* Ba2GeSe4 in No. 11: HSE mean first-shell distance at the Se site 2.349 angstrom
* CaSe2 in No. 15: r²SCAN mean first-shell distance at the Se site 2.445 angstrom
* Cs3Rb5Se4 in No. 6: HSE mean first-shell distance at the Se site 3.590 angstrom
* antimony pentaselenide in No. 15: r²SCAN mean first-shell distance at the Se site 2.720 angstrom